First-principles data

gaseous CoHCl, name: chlorohydridocobalt by ωB97X-D3(BJ) => Co partial atomic charge (Hirshfeld) 0.47 e, H partial atomic charge (Hirshfeld) -0.16 e, Cl partial atomic charge (Hirshfeld) -0.31 e, Hirshfeld spin density on Co 2.90, Hirshfeld spin density on H 0.02, Hirshfeld spin density on Cl 0.08